A two-dimensional crystal of BiPTa2O4S4 (space group #8) (1 layer) was studied in HSE, where its calculated E_g^dir equals 3.425 eV.